First-principles data

With HSE12+SOC, we obtain for TiHfCAs (P63mc) a calculated energy gap of 0.00 eV. Calculations on Na2CoSnI6 (R3) with PBEsol yield a crystallographic density D$_x$ of 4.808 g cm⁻³, a mean nearest-neighbour distance of 2.847 Å, a lattice parameter a of 7.658 Å, a cell parameter along the c axis of 20.10 Å and a mean distance d$_{avg}$ of the 6 nearest atoms from the Co site of 2.732 Å. Calculations on HfTeCl$_2$ (#160) with TPSS yield a cell volume per atom of 22.4 Å^3/atom. With r²SCAN+SOC, we obtain for Ru$_3$AgCu$_2$ (#123) a calculated energy gap of 0.00 eV. Calculations on Sc$_2$AuIn (#123) (at a pressure of 2 GPa) with SCAN (remark: doubtful) yield a ⟨v$_F$⟩ of 4.244 10⁵ m/s. Calculations on Zr$_2$VFe$_3$ (#166) (at a pressure of 4 GPa) with LDA (remark: doubtful: the result may owe much to the strain of another method's geometry) yield a magnetic moment per atom of 0.47 Bohr magnetons per atom. As measured, ScB2 (P6/mmm) has a formation enthalpy of -307 kJ/mol (AlB2 type, solution calorimetry). With TM, we obtain for AlB2-type ScB2 (P6/mmm) an enthalpy of formation of -0.88 eV/atom. With HSE06, we obtain for IrAlCu$_2$ (#99) an enthalpy of formation of -0.38 eV/atom. With r2SCAN, we obtain for Ag$_2$ZnAsS$_4$ (#121) an enthalpy of formation of -0.26 eV/atom. Calculations on In$_6$P$_3$SbAs$_2$ (#12) with HISS+SOC (remark: doubtful: the cell and its end members may not have kept one structure) yield an energy relative to the composition-weighted average of In$_2$PSb and In$_2$PAs in their C2/m forms of 7.102 meV/atom. With EAM (force field), we obtain for Zr$_2$AuAl$_3$ (#166) a cell volume per atom of 18.9 Å^3/atom. With r2SCAN, we obtain for SnSi3Ge6 (Cm) (at 4 GPa) a min. optical phonon freq. at Γ (imag. as negative) of 67.08 1/cm.